Calculated properties

At the RPBE//rev-vdW-DF2 level, Ru(CO)4 adsorbed on Ru(0001) (remark: the same calculation in rev-vdW-DF2 missed its lab check on binding energies; some starts fell apart, so it may be short-lived) shows a harmonic free energy of adsorption at 10 Pa and 200 °C of -0.63 eV, a harmonic free energy of adsorption at 10 Pa and 300 °C of -0.31 eV and a harmonic free energy of adsorption at 10 Pa and 400 °C of 0.00 eV.

At the HSE06 on r²SCAN geometries level, an In atom (bonded to 5 O and 1 H; to 5 O without the defect; 1.83 Å from the defect) at an O vacancy holding one H (charge -1; as H on metal; the missing O was bonded to 3 In and 1 Zn; nearest metals Zn at 1.7 Å, In at 2.1 Å, In at 2.4 Å, In at 2.5 Å and In at 3.5 Å) in amorphous mixed oxide of indium, gallium and zinc in the atomic proportions 3:1:2 (remark: such values missed their lab check, which had only other elements; a learned potential made the glass; it may ionize in a larger cell; metals trap two of the electrons, and in HSE06 such forms are almost never as stable as charge +1) shows a ¹¹⁵In quadrupolar coupling constant C_Q of -202 MHz.

At the RPBE on rescaled r²SCAN geometries level, a free-standing 0.61 nm thick (100) film of Al3Sc (space group Pm-3m) (3 atomic layers, both faces Al-terminated, with 6 Cl atoms/nm² adsorbed in an ordered layer on the top face, 300 K, current along [010]) (remark: not checked against measurements) shows a ballistic electrical conductance per unit transverse length of 5.24 G₀/nm, a ballistic conductance per unit cross-sectional area of 0.654 ×10¹⁵ S/m², a ratio of ballistic conductance per cross-sectional area to that of the bulk of 1.14, a conductivity normalised by its bulk value at the same constant τ of 0.900 and a ballistic conductance normalised by that of the bare film for the same transport direction of 0.925.

According to optB88-vdW//r²SCAN+rVV10, HfCl4 adsorbed on a full inhibitor layer of bis(dimethylamino)dimethylsilane (bound by SiMe2(NMe2)2 + H* → SiC4H12N* + C2H7N; 1.7 per nm²), less one molecule per cell, on a-HfO2 slab with 6.7 surface OH per nm² (1.19 nm² surface unit cell) (remark: not checked against measurements; one patch of a glass that a learned potential made) has a non-dissociative adsorption energy (negative if bound) of -2.05 eV.

According to r²SCAN+rVV10//rev-vdW-DF2, C6H6/C54-TiSi2(111) (Si-terminated, Si precoverage 17.6 nm⁻²) (1.82 nm² surface supercell) (remark: the same calculation in rev-vdW-DF2 missed its lab check on clean surfaces; the layer is metastable; the clean surface's cell may differ in width) has an E_ads − E_ads(clean surface), positive if weaker of 0.03 eV.

At the HISS level, the point defect Fe(Si) in β-trisilicon tetranitride (space group No. 176) (total magnetic moment 4 μB for q = 0 and 5 μB for q = -1) (remark: the spin is unsure; may be a broken-symmetry spin state; such values missed their lab check) shows a lattice relaxation energy in charge state 0, starting from the relaxed structure of charge state -1 of 0.80 eV, a Huang–Rhys factor in charge state 0, starting from the geometry of charge state -1 of 11, an effective phonon frequency ħΩ for charge state 0 in the 0/-1 configuration coordinate diagram of 64 meV, a lattice relaxation energy in charge state -1, starting from the relaxed structure of charge state 0 of 0.89 eV, a Huang–Rhys factor in charge state -1, starting from the geometry of charge state 0 of 11 and an effective phonon frequency ħΩ for charge state -1 in the 0/-1 configuration coordinate diagram of 73 meV.

According to dielectric-dependent range-separated hybrid r²SCAN, a vacancy of Pt in free-standing monolayer 1T-PtSe2 has a preferred charge state when the Fermi level lies at the middle of the band gap of 0.00 e, a maximum stable charge state of 1 e and a lowest stable charge state of -1 e.

At the harmonic transition-state theory on rev-vdW-DF2 level, RhCl3* + Al* -> RhCl2* + AlCl* on Rh (111) (remark: this method missed its lab check on barriers; a lower minimum than the products' lies just after the saddle; no saddle, as the path falls straight to the products) shows a log10(k_rev/s⁻¹) at 300 °C, per site at unit coverages of 5.1.

At the r²SCAN + T-matrix and Boltzmann transport level, the point defect O(N) in AlN (aluminium nitride) (q = +1, defect density 1×10²⁰ cm⁻³, without phonon-carrier scattering, orientational average) (remark: this method missed its lab check on dopants that give free carriers; the defect's scattering is probably a little low) shows a lattice thermal conductivity κL at 300 K for a boundary mean free path of 20 nm of 34.1 W m⁻¹ K⁻¹, a lattice thermal conductivity κL at 300 K for a boundary mean free path of 100 nm of 89.1 W m⁻¹ K⁻¹ and a lattice thermal conductivity κL at 300 K for a boundary mean free path of 1000 nm of 191 W m⁻¹ K⁻¹.

At the DFT (r2SCAN) level, an O atom (neighbours Zn at 1.97 Å (which has 3 O), Zn at 2.11 Å (3 O), In at 2.15 Å (5 O), In at 2.16 Å (5 O); 2.72 Å from the defect) at an O vacancy holding one H (charge +1; as H on metal; the missing O was bonded to 1 In and 3 Zn; nearest metals Zn at 1.9 Å, In at 1.9 Å, Zn at 2.0 Å, Zn at 3.1 Å and Zn at 3.2 Å) in reduced-density amorphous InGaZnO4 (ρ = 4.75 g cm⁻³) (remark: such values missed their lab check; a learned potential made the glass) shows a NQCC C_Q for ¹⁷O of 2.43 MHz and an asymmetry parameter of the nuclear quadrupole interaction of 0.61.

At the DFT (r2SCAN) level, an In atom (bonded to 6 O; to 5 O without the defect; 3.07 Å from the defect) at an O vacancy (charge +2; the missing O was bonded to 2 In and 1 Ga; nearest metals In at 2.1 Å, Ga at 2.4 Å, In at 2.8 Å, In at 3.1 Å and In at 3.5 Å) in a-In-Ga-O (cation ratio In:Ga = 3:1) (remark: such values missed their lab check, which had only other elements; a learned potential made the glass; includes a lasting rearrangement of the glass) shows a ¹¹⁵In quadrupolar coupling constant C_Q of 222 MHz and an asymmetry parameter of the nuclear quadrupole interaction of 0.50.

According to scalar-relativistic LDA, an isolated system of one neutral selenium atom and one neutral niobium atom (lowest-energy electronic solution found, vs. two non-interacting atoms) (remark: not checked against measurements) has an E_int at R = 0.7 Å of 653.9 eV, an E_int at R = 0.8 Å of 400.5 eV, an E_int at R = 0.9 Å of 255.1 eV, an E_int at R = 1 Å of 164.6 eV, an E_int at R = 1.1 Å of 106.6 eV and an E_int at R = 1.2 Å of 69.10 eV.

At the rev-vdW-DF2 with HSE06 band edges level, Sb on B's site in zinc-blende BP (space group F-43m) (with the pure elements as reservoirs) (remark: not converged with the cell's size; not checked against measurements) shows a ΔHf (EF = E_VBM + Eg/2) of 6.45 eV and a favoured charge state with the Fermi energy at the middle of the band gap of 1 e.

At the a collision-limit estimate on ωB97M(2)//PBE0-D3(BJ) level, the gas-phase reaction SnMe(OMe)3 → SnMe(OMe)2 + OMe (remark: not checked against measurements) shows a log10 of an upper bound on the high-pressure rate constant in s⁻¹ at 200 °C of -16.5, a log10 of an upper bound on the high-pressure rate constant in s⁻¹ at 300 °C of -10.2 and a log10 of an upper bound on the high-pressure rate constant in s⁻¹ at 400 °C of -5.8.

According to DFT (r2SCAN), a Ga atom (bonded to 4 O at 1.83 to 1.99 Å) in amorphous mixed oxide of indium, gallium and zinc in the atomic proportions 1:3:6 (defect-free, melt-quenched sample 3) (remark: such values missed their lab check; a learned potential made the glass) has a ⁷¹Ga quadrupolar coupling constant C_Q of 24.1 MHz and an asymmetry parameter of the nuclear quadrupole interaction of 0.51.

According to binary-encounter-Bethe (BEB) theory on Hartree-Fock orbitals with an ωB97M-V threshold, gaseous Si(iBu)F3 (name: trifluoro(isobutyl)silane) (remark: not checked against measurements) has a total electron-impact ionization cross section Q_ion(12 eV) of 0.0450 Å², a total electron-impact ionization cross section Q_ion(15 eV) of 0.635 Å², a total electron-impact ionization cross section Q_ion(20 eV) of 3.01 Å², a total electron-impact ionization cross section Q_ion(30 eV) of 7.92 Å², a total electron-impact ionization cross section Q_ion(50 eV) of 12.7 Å² and a total electron-impact ionization cross section Q_ion(70 eV) of 14.3 Å².

According to ωB97M-V//ωB97X-D3(BJ), the electron-induced dipolar dissociation of gaseous SbH2(SiH3) into H⁻ and rearranged SbH(SiH3)⁺ (remark: not checked against measurements) has a 0 K thermochemical threshold energy of 10.10 eV.

At the r²SCAN ΔSCF on r²SCAN+rVV10 geometries level, a surface Al atom (bonded to 6 Ru and 3 Al, and to O of the adsorbate; 0.1 Å above the adsorbate-free surface's top heavy atom) beside intact adsorbed SO2 on RuAl(110) (clean surface) (adsorbed at a surface density of 1.00 × 10¹⁴ per cm²) (remark: its lab check passed, but had no case like this) shows a XPS chemical shift of Al 2p3/2 from the substrate component of 0.69 eV, an Al 2p3/2 initial-state shift vs. the substrate line of 0.69 eV and a final-state contribution to the Al 2p3/2 core-level shift relative to the substrate peak of 0.00 eV.

At the ωB97M(2)//PBE0-D3(BJ) level, the gas-phase reaction Sn(acac)2 → Sn(acac) + acac (acac: acetylacetonato) (remark: not checked against measurements) shows a bond strength as the dissociation enthalpy at T = 298 K of 357.2 kJ/mol.

At the rev-vdW-DF2//r²SCAN+rVV10 level, Mo(CO)6 adsorbed on a full inhibitor layer of methanethiol (bound by MeSH → CH3S* + ½ H2; 7.8 per nm²), less one molecule per cell, on Mo(110) (clean surface) (1.54 nm² surface unit cell) (remark: not checked against measurements) shows a non-dissociative adsorption energy (negative if bound) of -0.33 eV.

At the ωB97M-V/SMD//B3LYP-D4 level, the transition state of the first step in aqueous-phase Si-O cleavage of the SiO2 model compound Si(OH)3-OSi(OH)F2 by F⁻ (3 further explicit waters, etchant at 1 mol/L, associative path; at this point: Si-F forms) shows a Wiberg index of the scissile Si–O bond to the leaving group of 0.62, an IAO atomic charge at the Si centre of 1.92 e, a leaving O atom charge (IAO) of -1.02 e and a Wiberg bond index (WBI) for the incipient Si–F bond of 0.19.

At the r²SCAN+rVV10 level, one NH3 molecule on free-standing monolayer h-BN with a six-atom hole (one ring) whose 6 rim atoms each carry one H (remark: r2SCAN+rVV10 missed its lab check on the few such cases measured; the molecule pulls one of the sheet's atoms from its place; one such state, which may not be the lowest) shows an energy relative to the free gas (chemisorbed) of -0.38 eV.

According to B2GP-PLYP-D3(BJ)//ωB97X-D3(BJ), the gas-phase dissociative electron attachment e⁻ + SiPhF3 → SiPhF2⁻ + F (remark: not checked against measurements) has a 0 K thermochemical threshold energy of 5.15 eV.

At the hybrid DFT (HSE06) level, the point defect As(Zr) in baddeleyite (zirconium(IV) oxide) (charge 0, spin 1/2, about C1 symmetry, nucleus: O with 1 As at 2.15 Å and 3 Zr at 2.18 to 2.33 Å, 2.15 Å from the atom with the most spin) (remark: this charge is never the stable one) shows a p contribution to the site's PAW-sphere spin magnetisation of 0.146 electrons.

According to RPBE on rescaled r²SCAN geometries, a freestanding 0.44-nm-thick (100)-oriented thin film of CoSi (cobalt monosilicide) (space group No. 198) (8 atomic layers thick, both Co/Si surface layers 0.87 Å above the subsurface Co/Si layer as cut) (remark: this method missed its lab check on elements' work functions; the relaxation wasn't fully converged) has a work function of 4.50 eV.

According to PBE0-D3(BJ)//ωB97X-D3(BJ), gaseous YI2(OH) (name: hydroxodiiodoyttrium) (remark: not checked against measurements) has a vertical ionization energy of 9.04 eV, an IP_ad (cation rearranges during geometry optimization) of 8.56 eV and an adiabatic electron affinity of 1.31 eV.

At the r²SCAN+rVV10 level, a single Li atom on unsupported pristine trigonal-prismatic (1H) monolayer WSe2 at 4% equibiaxial tensile strain (at the top of the penetration barrier) shows a vertical distance from the sheet midplane of 0.40 Å, a Bader effective charge of Li, positive for electron loss of 0.81 e, a Hirshfeld spin moment of Li of 0.03 μB, a N↑ − N↓ of 1 μB, a shortest Li-Se distance of 2.33 Å and a shortest Li-W distance of 2.35 Å.

According to r²SCAN+rVV10//rev-vdW-DF2, the decomposition SiH2N(CH3)2* → SiHN(CH3)2* + H* over Si-terminated PtSi(011), indexed with b < a < c (remark: not checked against measurements) has a ΔrE for separately adsorbed species of -0.54 eV.

At the r²SCAN+rVV10 level, HfCl4 adsorbed on Si-CH3-terminated a-SiO2 (4.1 Si-CH3 nm⁻²) (coverage 0.69 per nm², reacted: split into HfCl3 (on O) and Cl (on Si), 1 Hf-Cl bond opened) (remark: not checked against measurements; one small patch, and a learned potential made the glass; other products may be lower) shows an energy change on reactive adsorption of the gas-phase molecule (negative if exothermic) of -1.33 eV.

At the r²SCAN+rVV10 on rescaled r²SCAN geometries level, S bound to the Al vacancy in CuAl2 (copper dialuminide) (space group No. 140) (S uptake from H2S with H2 evolution, at a site bordered by 4 Al and 2 Cu, counting the cost of creating the vacancy by moving one Al to its elemental phase) (remark: not checked against measurements) shows a solution energy E_sol excluding zero-point energy of 0.52 eV and an energy of dissolution (r2SCAN ZPVE included) of 0.43 eV.

According to DD-PBE0 on HSE06 geometries, a nearest-neighbor V(P)–V(Ga) pair in GaP (gallium monophosphide) (charge +2, spin 1, about Cs symmetry, nucleus: P with 3 Ga at 2.35 to 2.36 Å, with the most spin) (remark: the isotropic part lacks core polarization) has an isotropic component of the phosphorus-31 hyperfine tensor of 203 MHz and a ³¹P anisotropic hyperfine coupling constant b (A∥ = a + 2b) of 85.3 MHz.

According to r²SCAN-D4//ωB97X-D3(BJ), gaseous NF2Br (name: bromodifluoroamine) (remark: not checked against measurements; not a one-electron transition, so may not be a spectrum's first strong band) has a vertical detachment energy of the anion (weakly bound fragments) of 3.44 eV.